Simulation summary

Formula, Space group, System, Theory, Remark, Result
wolframite-type magnesium molybdate, #13, "point defect Re(Mg), substitution level 1/4", r2SCAN, doubtful: two programs disagree under PBEsol, substitution energy 5.54 eV
VW4Ge2Si8, #42, "neutral vanadium-on-germanium antisite, periodic cell with 45 atoms", r2SCAN, -, density of states within about 0.4 eV of the Fermi level 0.227 states/eV per atom
Ag3VSe4, #215, -, r2SCAN, doubtful, mean electron effective mass 3.76 m_e
ZrCoSi, #62, "point defect Ga(Si), substitution level 1/8", r2SCAN, -, density of states within about 0.4 eV of the Fermi level 0.651 states/eV per atom
InAl3Sb4, #8, "(010) slab, d_slab = 6.6 Å", PBEsol, doubtful, work function 4.87 eV
YV4Cu3O12, #204, "neutral point defect v(Cu), periodic cell with 40 atoms", r2SCAN, doubtful, density of states within about 0.4 eV of the Fermi level 0.285 states/eV per atom; spin polarisation near the Fermi level 96.75 %; net spin moment of the cell 3 μB; largest spin moment on one atom 0.771 μB
ScSbSe, -, "(110) slab, approximately 11 Å thick, indexed in the ordered unit cell, with In on the outermost Sc sites", HSE06, -, density of states within about 0.2 eV of the Fermi level 0.377 states/eV per atom
CaMnF6, Fm-3m, "Sb substituting for Ca, 1 in 4", BEEF-vdW, -, net spin moment of the cell 15 μB; largest spin moment on one atom 3.666 μB